Ca2Ir2InSn3 intermetallic [#8], neutral Ca vacancy (next to 3 In, 3 Ir and 7 Sn), 32-atom supercell, referenced to the pure elements | DFT-PBEsol | formation energy: 2.8 eV
platinum indium fluoride PtInF6 [#2], neutral interstitial Li, 32-atom supercell, referenced to the pure elements | hybrid DFT (HSE06) (remark: doubtful: it includes the strain energy of another functional's geometry) | formation energy: -4.1 eV
ScSeCl, neutral Sc vacancy in a sheet, 36-atom supercell, referenced to the pure elements | DFT-PBEsol | formation energy: 7.2 eV
YAg5 intermetallic [#216], neutral Y-on-Ag antisite (6-fold site), 24-atom supercell, Ag-rich conditions | DFT (LDA) (remark: doubtful: it includes the strain energy of another functional's geometry) | formation energy: 0.9 eV
LaZnRhGe2 [I-4m2], neutral Ge vacancy, 25-atom cell, from the pure elements | hybrid DFT (HSE06) (remark: doubtful: it includes the strain energy of another functional's geometry) | formation energy: 1.7 eV
iron cobalt phosphide Fe3CoP4 [#6], neutral Fe-on-P antisite (site 1 of 4), 32-atom supercell, referenced to the pure elements | DFT-PBEsol | formation energy: 3.0 eV
La2Ag3Zn4In intermetallic [#115], neutral La-on-Ag antisite (4-fold site), 30-atom supercell, referenced to the pure elements | DFT (r2SCAN) | formation energy: 0.8 eV
YPd3Al2 intermetallic [#194], neutral Al vacancy, 36-atom supercell, referenced to the pure elements | hybrid DFT (HSE06) (remark: doubtful: it includes the strain energy of another functional's geometry) | formation energy: 2.4 eV
Ga6P2AsSb3 [#1], neutral As-on-Ga antisite (site 5 of 6), 24-atom supercell, referenced to the pure elements | hybrid DFT (HSE06) (remark: doubtful: it includes the strain energy of another functional's geometry) | formation energy: 2.0 eV
pyrite-type PdN2, neutral interstitial Li, 48-atom supercell, Pd-rich conditions | DFT (r2SCAN) | formation energy: 0.0 eV
W2Pt3Pd intermetallic [#25], neutral interstitial O, 36-atom supercell, referenced to the pure elements | DFT (r2SCAN) | formation energy: 1.0 eV
LaPtGe2 [P21/m], neutral La vacancy, 32-atom cell, from the pure elements | DFT (r2SCAN) (remark: doubtful) | formation energy: 4.7 eV
Rh14CuAl [P4/mmm], neutral Rh vacancy (site 5 of 5), 32-atom cell, from the pure elements | r²SCAN+D3(BJ) (remark: doubtful: it includes the strain energy of another functional's geometry) | formation energy: 2.1 eV
MoW3Se6Te2 [#44], neutral Se vacancy (next to 3 W), 24-atom supercell, referenced to the pure elements | r²SCAN+rVV10 | formation energy: 3.3 eV
CdZn3Te4 [P-4m2], neutral Zn-on-Cd antisite, 32-atom cell, from the pure elements | DFT (r2SCAN) | formation energy: 0.0 eV
ScSb3Se4Te2 [#1], neutral Sb vacancy (site 2 of 3), 30-atom supercell, referenced to the pure elements | HSE06+D3(BJ) (remark: doubtful: it includes the strain energy of another functional's geometry) | formation energy: 3.0 eV
strontium tantalum niobium oxide Sr2TaNbO6 [#123], neutral native Ta interstitial, 30-atom supercell, referenced to the pure elements | hybrid DFT (HSE06) (remark: doubtful: it includes the strain energy of another functional's geometry) | formation energy: 8.0 eV
BaMnPtO6 [P312], neutral Pt-on-Mn antisite, 54-atom cell, from the pure elements | SCAN+rVV10 (remark: doubtful: it includes the strain energy of another functional's geometry) | formation energy: 4.1 eV
Ga2InTeSe2 [#1], neutral In vacancy (next to 1 Ga and 3 Se), 36-atom supercell, referenced to the pure elements | r²SCAN+rVV10 | formation energy: 2.9 eV
CrZr10Sb4As [#5], neutral Zr vacancy (6-fold site), 32-atom supercell, referenced to the pure elements | DFT-PBEsol | formation energy: 1.2 eV
Al6NP4As [#6], neutral P-on-As antisite, 48-atom supercell, referenced to the pure elements | PBEsol+D3(BJ) (remark: doubtful: it includes the strain energy of another functional's geometry) | formation energy: -0.4 eV
TiNi2Cu intermetallic [#123], neutral Ti-on-Ni antisite, 32-atom supercell, referenced to the pure elements | DFT-PBEsol | formation energy: 1.4 eV
Re2Mo2S5Te3 [#6], neutral Te vacancy (site 3 of 3), 48-atom supercell, referenced to the pure elements | PET-MAD-S 1.6 (machine-learned potential) (remark: doubtful: it includes the strain energy of another functional's geometry) | formation energy: 0.5 eV
silver mercury bromide Ag2HgBr4 [#121], neutral Br-on-Hg antisite, 35-atom supercell, referenced to the pure elements | DFT (LDA) (remark: doubtful: it includes the strain energy of another functional's geometry) | formation energy: 1.6 eV
Ba2In2O5 [Pmm2], neutral H interstitial, 36-atom cell, from the pure elements | DFT-PBEsol | formation energy: -0.4 eV
lanthanum lead selenide La5Pb3Se [#193], neutral interstitial Xe, 36-atom supercell, referenced to the pure elements | DFT-PBEsol | formation energy: 3.9 eV
Rh6SrGeAs3 [#187], neutral Rh vacancy (12-fold site), 33-atom supercell, referenced to the pure elements | DFT-PBEsol | formation energy: 1.2 eV
ScPt2Zn intermetallic [#123], neutral Zn-on-Pt antisite, 32-atom supercell, referenced to the pure elements | MACE-MPA-0 (machine-learned potential) | formation energy: 1.4 eV
MgTiCu4 intermetallic [#123], neutral Ti-on-Mg antisite, 24-atom supercell, referenced to the pure elements | DFT-PBEsol | formation energy: -0.3 eV
scandium indium gallium nitride Sc2InGaN4 [#47], neutral interstitial Li, 32-atom supercell, referenced to the pure elements | r²SCAN+D3(BJ) | formation energy: 1.9 eV
scandium copper indium oxide ScCu4In3O8 [#10], neutral In vacancy (site 2 of 3), 32-atom supercell, referenced to the pure elements | DFT-PBEsol | formation energy: 5.9 eV
barium calcium platinum boride Ba2CaPt7B2 [#12], neutral Ca-on-Pt antisite (13-fold site), 36-atom supercell, referenced to the pure elements | DFT (LDA) (remark: doubtful: it includes the strain energy of another functional's geometry) | formation energy: 1.3 eV